Formula, Functional, Remark, Result
Fd-3m YRh2(110) on F-43m AlP(110), r2SCAN+rVV10 with HSE06 band edges, this method failed a lab check: a barrier's change between two metals on one substrate, n-type SBH 0.73 eV; p-type SBH 1.54 eV
interface between Sc0.9Hf0.1O1.55 and GaN, dielectric-dependent PBE0, a learned potential made the glass, calculated band gap of the dielectric 5.848 eV
Cu(111) on HfN(110) (rock salt structure), r2SCAN+rVV10, -, interfacial cleavage energy 3.10 J/m^2; adhesion energy Wad (capped at twice the metal's surface energy) 3.10 J/m^2; contact angle 48 deg; interface spacing 2.18 Å
hexagonal BeO(0001)A on orthorhombic LaCrO3(110), r2SCAN+rVV10, -, work of separation (WoS) 2.86 J/m^2; minimum distance across the interface d_min 1.51 Å; interfacial dipole shift -0.66 eV
Pd(111) deposited on AlN(11−20), r2SCAN+rVV10, this method failed its lab check, interfacial cleavage energy 2.26 J/m^2; adhesion energy Wad (capped at twice the metal's surface energy) 2.26 J/m^2; contact angle 79 deg
ZrVSi on H-terminated diamond(001), r²SCAN, -, interfacial energy per unit area (γ_int) 1.82 J/m^2
interface between B0.7Y0.3O1.5 and 4H-SiC, r2SCAN with hybrid band edges, a learned potential made the glass, "valence band offset (VBO, barrier for holes from 4H-SiC into B0.7Y0.3O1.5) 3.028 eV"
InSe/ZrNI heterobilayer, r2SCAN+rVV10 with HSE06 band edges, -, CBM of InSe relative to ZrNI 0.172 eV